Crystal  Symmetry  System  Theory  Defect formation energy [eV]
MgHgTe2  P-4m2  neutral point defect Va_Te, 32-atom supercell, elemental reference states  PBEsol+D3  2.23
Y8CN3  R-3m  neutral point defect Y_i, 48-atom supercell, elemental reference states  r²SCAN  3.99